With HSE06 hybrid DFT, we obtain for NaCl-type manganese monotelluride (100) (outermost layer MnTe, subsurface MnTe, from the bulk band edges) a CBM depth below vacuum of 3.61 eV.
Calculations on Te on Cl's site in GaTeCl (space group Pnnm) with r²SCAN+rVV10 with HSE06 band edges yield a (2+/+) charge transition level above the VBM of 0.13 eV, a (2+/+) charge transition level below the CBM of 2.90 eV, a (+/0) charge transition level above the VBM of 0.83 eV, a (+/0) charge transition level below the CBM of 2.20 eV, a (0/−) charge transition level above the VBM of 1.61 eV and a (0/−) charge transition level below the CBM of 1.42 eV.
Calculations on an O-for-N substitution in ScWN3 (space group R3c, #161) with HSE06 hybrid DFT yield a (+/0) charge transition level above the VBM of 2.44 eV and a (+/0) charge transition level below the CBM of 0.00 eV.
Calculations on an O vacancy in spinel ZnSc2O4 with r²SCAN with HSE06 band edges (remark: further charges may be stable) yield a number of unpaired electrons in the +2 charge state of 0.00, a number of unpaired electrons in the +1 charge state of 1 and a number of unpaired electrons in the 0 charge state of 0.00.
With r²SCAN+rVV10 with HSE06 band edges, we obtain for interstitial Te in AgAlTe2 (space group I-42d) (remark: further charges may be stable) a (2+/+) charge transition level above the VBM of 0.06 eV, a (2+/+) charge transition level below the CBM of 2.06 eV, a (+/0) charge transition level above the VBM of 0.34 eV, a (+/0) charge transition level below the CBM of 1.78 eV, a (0/2−) charge transition level above the VBM of 1.79 eV and a (0/2−) charge transition level below the CBM of 0.32 eV.
Calculations on DyMn2O5 (010) (space group Pbam, #55) (outermost layer Mn, subsurface O, from the bulk band edges) with r²SCAN+U (remark: 4f levels left out) yield a CBM depth below vacuum of 3.98 eV.
With HSE06 hybrid DFT, we obtain for the (102) surface of AgCu3In4Te8 (space group P1) (ending in 2 Te over AgCuIn2, from the bulk band edges) a CBM depth below vacuum of 4.22 eV.
Calculations on a Li interstitial in Li4WO5 (space group P-1, #2) with r²SCAN with HSE06 band edges (remark: further charges may be stable) yield a (+/0) charge transition level above the VBM of 3.88 eV and a (+/0) charge transition level below the CBM of 1.18 eV.
With HSE06 hybrid DFT, we obtain for a pair made of a B substitutional and a B substitutional in cubic diamond (carbon) a total spin moment for q = 0 of 0 μ_B, a total spin moment for q = -1 of 1 μ_B and a total spin moment for q = -2 of 0 μ_B.
With HSE06 hybrid DFT, we obtain for BaPdF4 (100) (space group I4/mcm, #140) (outermost layer 2 F, subsurface BaPd, from the bulk band edges) an E_vac − E_VBM of 7.26 eV.
Calculations on the (001) surface of Sr2ZnSbN (space group P21/m) (ending in Sr over Sb) with r²SCAN+rVV10 yield an occupied surface-state level above the bulk VBM of 0.11 eV and an average surface stress (fxx + fyy)/2 (positive in tension) of 0.4 N/m.
Calculations on CoAs2O6 (0001) (space group P-31m, #162) (outermost layer a half layer of Co, subsurface 3 O) with r²SCAN+U yield a Co surface-atom displacement along the outward normal, referenced to the slab center of -0.66 angstrom.